Computed values

BeMg4SSe4 (space group R3m) by PBEsol => ε(0) 7.7
CsCaCO3F (space group P-6m2) by r2SCAN+D4 => ε(0) 8.5